Benchmark for YNi4In (F-43m)

### Lattice constant a
| source | value | notes |
|---|---|---|
| r2SCAN | 6.988 Å | calculated |
| PBEsol | 6.949 Å | calculated |
| experiment | 7.034 Å | MgCu4Sn type |